PBEsol predicts that the (110) surface plane of Fe4Pt3Ni (space group #123) (9.4 Å thick film) has a net magnetization of 1.68 μB/atom.